We ran r2SCAN+rVV10 shifted to the HSE06 gap on Cs4Ge(P2S6)2 [#15] and found that its refractive index at 589 nm (along b) is 2.08, its refractive index at 589 nm (at 4° from a) is 2.18 and its refractive index at 589 nm (nearly perpendicular to the ab plane) is 2.27.
When AgGa5Se8 [#111] is calculated with r2SCAN+rVV10 shifted to the HSE06 gap, the refractive index at 589 nm (across c) is 2.89 and the refractive index at 589 nm (along c) is 2.98.